DFT results

tetragonal WSi2O7 in P4212, tetragonal | r2SCAN | modulus of rigidity: 45 GPa | elastic modulus: 114 GPa